Relaxed structures from a DFT study of Al on Zr's site in ZrO2 (P21/c)

They can include metastable forms, forms that only their symmetry keeps from distorting, and reference structures, such as a clean host or a free molecule. Many lattices were held, and may come from another functional. Learned potentials proposed many of the starting structures, and made any amorphous part.

A supercell with the defect (1 Al, 48 O and 23 Zr atoms, charge -1), relaxed in r2SCAN:
72
Lattice="-6.0151 5.2249 5.2704 -6.0151 -5.2249 5.2704 3.43 0 10.5114" pbc="T T T"
O -3.442 0.897 3.422
Al -1.893 -0.135 3.543
Zr -4.569 -2.762 4.164
Zr -4.657 2.353 4.154
O -2.825 -1.609 4.436
O -1.115 1.028 5.021
O -5.766 -1.261 5.392
O -5.786 3.958 5.442
O -0.451 -1.477 5.601
O -3.892 -3.483 6.04
O -3.923 1.718 6.06
Zr -2.177 -2.342 6.36
Zr -2.214 2.813 6.367
Zr -5.121 0.235 6.806
Zr 0.023 0.161 6.76
O -3.411 -0.884 7.112
O -1.525 1.343 7.737
O -6.739 -3.892 7.755
O -6.688 1.381 7.781
O -6.216 -1.354 8.023
O -1.094 -1.317 8.079
O -6.326 3.994 8.143
O -4.327 -4.309 8.658
O -9.474 0.907 8.702
O -4.368 0.918 8.691
O 0.821 0.893 8.679
Zr -7.773 -0.237 9.007
Zr -2.688 -0.228 9.024
Zr 2.547 -0.204 9
Zr -5.611 -2.919 9.421
Zr -5.597 2.454 9.441
O -8.971 -1.729 9.729
O -3.864 -1.738 9.738
O -3.822 3.517 9.724
O -7.104 1.213 10.41
O -1.954 1.272 10.382
O -6.647 -1.34 10.66
O -1.518 -1.279 10.672
O -4.816 -3.536 11.31
O -4.72 1.657 11.313
O 0.369 1.737 11.3
Zr -3.088 -2.405 11.627
Zr -3.06 2.834 11.621
Zr -5.968 0.219 12.046
Zr -0.823 0.226 12.045
Zr -11.152 0.24 12.073
O -9.424 -0.915 12.363
O -4.266 -0.918 12.375
O 0.896 -0.835 12.372
O -4.215 4.335 12.376
O -2.373 -3.871 13.027
O -2.382 1.344 13.031
O -7.527 1.352 13.033
O -7.078 -1.339 13.282
O -1.913 -1.324 13.284
O -1.892 3.886 13.296
O -5.203 0.903 13.958
Zr -8.636 -0.221 14.258
Zr -3.486 -0.22 14.27
Zr -6.397 -2.849 14.664
Zr -6.404 2.405 14.693
O -4.684 -1.718 14.978
O -4.69 3.529 15.009
O -2.788 -3.93 15.65
O -7.98 1.266 15.664
O -2.828 1.274 15.663
O -7.498 -1.267 15.912
O -5.656 1.753 16.606
Zr -3.916 -2.396 16.876
Zr -3.943 2.885 16.939
Zr -6.836 0.225 17.316
O -5.106 -0.874 17.602

A supercell with the defect (1 Al, 48 O and 23 Zr atoms, charge -1), relaxed in HSE06:
72
Lattice="-6.0151 5.2249 5.2704 -6.0151 -5.2249 5.2704 3.43 0 10.5114" pbc="T T T"
O -3.433 0.907 3.408
Al -1.917 -0.176 3.573
Zr -4.58 -2.773 4.167
Zr -4.648 2.351 4.154
O -2.845 -1.612 4.464
O -1.095 1.014 4.999
O -5.777 -1.259 5.401
O -5.804 3.962 5.455
O -0.467 -1.492 5.615
O -3.884 -3.503 6.023
O -3.911 1.706 6.042
Zr -2.185 -2.347 6.368
Zr -2.225 2.825 6.376
Zr -5.115 0.242 6.811
Zr 0.026 0.161 6.753
O -3.421 -0.898 7.129
O -6.684 -3.851 7.724
O -1.511 1.345 7.722
O -6.675 1.389 7.773
O -6.228 -1.33 8.035
O -1.108 -1.318 8.087
O -6.343 3.997 8.156
O -4.313 -4.293 8.645
O -9.466 0.928 8.679
O -4.351 0.94 8.671
O 0.829 0.91 8.654
Zr -7.78 -0.237 9.006
Zr -2.69 -0.228 9.022
Zr 2.538 -0.207 8.997
Zr -5.608 -2.917 9.417
Zr -5.596 2.453 9.449
O -3.835 3.534 9.746
O -8.984 -1.708 9.751
O -3.873 -1.719 9.754
O -7.09 1.206 10.402
O -1.939 1.275 10.371
O -6.662 -1.349 10.669
O -1.531 -1.277 10.68
O -4.807 -3.552 11.288
O -4.71 1.639 11.293
O 0.386 1.717 11.278
Zr -3.094 -2.402 11.624
Zr -3.065 2.835 11.619
Zr -5.963 0.218 12.045
Zr -0.816 0.229 12.044
Zr -11.152 0.248 12.078
O -9.437 -0.93 12.389
O -4.276 -0.933 12.391
O 0.878 -0.86 12.393
O -4.229 4.315 12.392
O -2.367 -3.875 13.013
O -7.515 1.348 13.027
O -2.366 1.343 13.02
O -7.09 -1.336 13.293
O -1.925 -1.325 13.292
O -1.907 3.886 13.306
O -5.189 0.923 13.934
Zr -8.642 -0.222 14.262
Zr -3.486 -0.218 14.267
Zr -6.388 -2.85 14.663
Zr -6.4 2.401 14.692
O -4.693 -1.696 14.992
O -4.706 3.549 15.028
O -2.777 -3.929 15.631
O -7.967 1.269 15.655
O -2.81 1.274 15.652
O -7.512 -1.267 15.922
O -5.643 1.732 16.582
Zr -3.916 -2.383 16.872
Zr -3.948 2.889 16.939
Zr -6.834 0.229 17.317
O -5.122 -0.893 17.622

A supercell with the defect (1 Al, 48 O and 23 Zr atoms, charge -1), relaxed in PBEsol:
72
Lattice="-6.0151 5.2249 5.2704 -6.0151 -5.2249 5.2704 3.43 0 10.5114" pbc="T T T"
O -3.447 0.899 3.419
Al -1.894 -0.147 3.547
Zr -4.574 -2.773 4.164
Zr -4.659 2.347 4.156
O -2.838 -1.618 4.445
O -1.109 1.039 5.028
O -5.77 -1.26 5.393
O -5.788 3.96 5.442
O -0.458 -1.469 5.595
O -3.89 -3.486 6.038
O -3.917 1.715 6.057
Zr -2.175 -2.339 6.362
Zr -2.211 2.823 6.367
Zr -5.123 0.242 6.806
Zr 0.02 0.169 6.762
O -3.414 -0.885 7.116
O -1.523 1.344 7.739
O -6.729 -3.885 7.752
O -6.686 1.382 7.781
O -6.217 -1.352 8.024
O -1.096 -1.319 8.078
O -6.327 3.988 8.136
O -4.323 -4.308 8.656
O -9.469 0.909 8.698
O -4.364 0.921 8.689
O 0.826 0.895 8.675
Zr -7.768 -0.244 9.008
Zr -2.688 -0.235 9.022
Zr 2.551 -0.212 9.001
Zr -5.609 -2.923 9.422
Zr -5.599 2.447 9.442
O -8.974 -1.725 9.735
O -3.867 -1.736 9.742
O -3.826 3.519 9.729
O -7.102 1.215 10.41
O -1.954 1.271 10.382
O -6.648 -1.335 10.659
O -1.522 -1.277 10.67
O -4.81 -3.537 11.308
O -4.721 1.661 11.311
O 0.372 1.732 11.296
Zr -3.086 -2.4 11.627
Zr -3.059 2.842 11.621
Zr -5.969 0.226 12.047
Zr -0.832 0.233 12.041
Zr -11.153 0.248 12.072
O -9.427 -0.916 12.368
O -4.269 -0.918 12.378
O 0.883 -0.844 12.37
O -4.221 4.333 12.38
O -2.37 -3.871 13.028
O -2.383 1.345 13.03
O -7.524 1.352 13.034
O -7.08 -1.34 13.282
O -1.918 -1.327 13.283
O -1.895 3.884 13.297
O -5.198 0.905 13.954
Zr -8.634 -0.228 14.259
Zr -3.483 -0.227 14.27
Zr -6.399 -2.857 14.664
Zr -6.404 2.397 14.694
O -4.688 -1.715 14.982
O -4.692 3.53 15.011
O -2.785 -3.931 15.648
O -7.976 1.266 15.664
O -2.823 1.272 15.664
O -7.501 -1.266 15.913
O -5.65 1.748 16.6
Zr -3.915 -2.388 16.875
Zr -3.94 2.891 16.938
Zr -6.837 0.232 17.318
O -5.111 -0.879 17.608

A supercell with the defect (1 Al, 48 O and 23 Zr atoms, charge -1), relaxed in RPBE:
72
Lattice="-6.0151 5.2249 5.2704 -6.0151 -5.2249 5.2704 3.43 0 10.5114" pbc="T T T"
O -3.459 0.877 3.444
Al -1.883 -0.132 3.54
Zr -4.566 -2.763 4.166
Zr -4.662 2.35 4.155
O -2.819 -1.627 4.415
O -1.132 1.044 5.04
O -5.754 -1.259 5.388
O -5.771 3.958 5.434
O -0.452 -1.454 5.579
O -3.904 -3.464 6.063
O -3.935 1.738 6.083
Zr -2.172 -2.337 6.358
Zr -2.202 2.809 6.36
Zr -5.125 0.236 6.807
Zr 0.02 0.168 6.764
O -3.398 -0.864 7.091
O -1.539 1.342 7.748
O -6.758 -3.898 7.771
O -6.7 1.383 7.787
O -6.203 -1.362 8.017
O -1.082 -1.321 8.072
O -6.311 3.99 8.131
O -4.337 -4.328 8.68
O -9.488 0.883 8.727
O -4.384 0.895 8.717
O 0.807 0.868 8.708
Zr -7.77 -0.24 9.006
Zr -2.685 -0.232 9.024
Zr 2.552 -0.206 9.001
Zr -5.613 -2.919 9.424
Zr -5.6 2.451 9.439
O -8.954 -1.754 9.702
O -3.852 -1.757 9.718
O -3.809 3.494 9.698
O -7.119 1.218 10.415
O -1.968 1.268 10.39
O -6.634 -1.329 10.652
O -1.507 -1.276 10.666
O -4.831 -3.51 11.337
O -4.735 1.681 11.339
O 0.35 1.762 11.328
Zr -3.084 -2.402 11.63
Zr -3.057 2.839 11.621
Zr -5.973 0.222 12.047
Zr -0.83 0.229 12.046
Zr -11.151 0.239 12.074
O -9.408 -0.895 12.335
O 0.907 -0.817 12.342
O -4.201 4.361 12.35
O -4.253 -0.895 12.353
O -2.384 -3.868 13.037
O -2.399 1.347 13.038
O -7.539 1.355 13.037
O -7.064 -1.346 13.274
O -1.903 -1.327 13.278
O -1.879 3.882 13.289
O -5.221 0.876 13.986
Zr -8.632 -0.227 14.254
Zr -3.484 -0.224 14.272
Zr -6.401 -2.853 14.667
Zr -6.409 2.4 14.694
O -4.668 -1.745 14.954
O -4.673 3.502 14.98
O -2.8 -3.935 15.661
O -7.994 1.262 15.67
O -2.842 1.271 15.672
O -7.485 -1.264 15.904
O -5.672 1.776 16.631
Zr -3.913 -2.397 16.878
Zr -3.939 2.885 16.935
Zr -6.84 0.228 17.317
O -5.089 -0.848 17.574
